Calculated properties

Compound; Space group; Case; Theory; Remark; Result
Au6Bi3Te2Se; Cm; on the lattice of Au6Sb3Te2Se; DFT-PBEsol; -; "⟨dNN⟩ 2.710 Å; first-shell ⟨d⟩ at the Bi site 2.923 Å"
CsF4O2OsRb; Cm; -; DFT-PBEsol; without LO-TO splitting; highest phonon wavenumber at q = 0 (without LO–TO splitting) 930 cm-1
CaCsH4Rb; I4mm; -; r2SCAN+D4; -; "wavenumber of the lowest-lying optical phonon at the Brillouin zone centre (negative if imaginary) 54.86 cm-1; average electronic part of the relative permittivity 2.925; orientationally averaged refractive index in the long-wavelength limit 1.710; birefringence (ne − no) -0.013"
ClHI2Rb4; Cmmm; -; vdW-DF3-opt1; doubtful: it includes the strain energy of another functional's geometry; ΔE_mix vs. Cmmm Rb4HCl3 and Cmmm Rb4HI3 47.77 meV atom⁻¹